DFT results

According to GGA-PBEsol, In2S2Te (space group I4_1md) has an elastic constant C33 of 30.04 GPa, an elastic constant C44 of 11.64 GPa, a Poisson's ratio (Hill average) of 0.235, a longitudinal speed of sound in a polycrystal of 2.605 km/s, a transverse speed of sound in a polycrystal of 1.534 km/s and an elastic Debye temperature of 160.9 K. According to r²SCAN, AlSiP (space group R3m) has an elastic constant C33 of 198.5 GPa, an elastic constant C44 of 45.94 GPa, a Poisson's ratio (Hill average) of 0.245, a Vickers hardness (empirical estimate) of 8.446 GPa, a longitudinal speed of sound in a polycrystal of 8.437 km/s and a transverse speed of sound in a polycrystal of 4.902 km/s. At the GGA-PBEsol level, Hf4AgZnN2 (space group P-6m2) shows an elastic constant C33 of 251.0 GPa, an elastic constant C44 of 31.19 GPa, a Poisson's ratio (Hill average) of 0.335, a longitudinal speed of sound in a polycrystal of 4.359 km/s, a transverse speed of sound in a polycrystal of 2.171 km/s and an elastic Debye temperature of 291.0 K. According to HSE, ordered Ba0.5Ca0.5ZnGa (space group P-3m1) has an elastic constant C33 of 66.70 GPa, an elastic constant C44 of 23.31 GPa, a Poisson's ratio (Hill average) of 0.198, a longitudinal speed of sound in a polycrystal of 4.101 km/s, a transverse speed of sound in a polycrystal of 2.516 km/s and an elastic Debye temperature of 283.2 K. At the GGA-PBEsol level, Hf2ZrCN2 (space group I4mm) shows an elastic constant C33 of 550.7 GPa, an elastic constant C44 of 159.0 GPa, a Drude plasma energy (mean over directions) of 6.724 eV, a Drude plasma energy (in the basal plane) of 7.322 eV, a Drude plasma energy (along c) of 5.331 eV and a resistivity times mean free path, ρλ (mean over directions) of 10.15 10⁻¹⁶ Ω m². At the GGA-PBEsol level, Pd5Zn (space group P-62m) shows an elastic constant C33 of 279.5 GPa, an elastic constant C44 of 42.97 GPa, a Drude plasma energy (mean over directions) of 3.764 eV, a Drude plasma energy (in the basal plane) of 4.097 eV, a Drude plasma energy (along c) of 2.990 eV and a resistivity times mean free path, ρλ (mean over directions) of 12.27 10⁻¹⁶ Ω m². According to GGA-PBEsol, YNiSi (space group P4/nmm) has an elastic constant C33 of 158.2 GPa, an elastic constant C44 of 54.06 GPa, a Drude plasma energy (mean over directions) of 3.358 eV, a Drude plasma energy (in the basal plane) of 3.542 eV, a Drude plasma energy (along c) of 2.954 eV and a resistivity times mean free path, ρλ (mean over directions) of 12.58 10⁻¹⁶ Ω m². According to GGA-PBEsol, tetragonal MgH2 has an elastic constant C33 of 133.6 GPa, an elastic constant C44 of 36.68 GPa, a Poisson's ratio (Hill average) of 0.239, a longitudinal speed of sound in a polycrystal of 8.122 km/s, a transverse speed of sound in a polycrystal of 4.753 km/s and an elastic Debye temperature of 728.2 K.